Calculated properties

Ni2BiSb in P-6m2, No. 187 was studied in DFT (PBEsol), where its density of states within about 0.2 eV of the Fermi energy equals 0.579 states/eV per atom and its mean Fermi speed equals 6.070 10⁵ m/s.
Cd5ZnSSe5 in Pm, No. 6 (uniaxial [010] strain of +1.2%) was studied in DFT (PBE), where its V/N equals 28.2 Å³ per atom.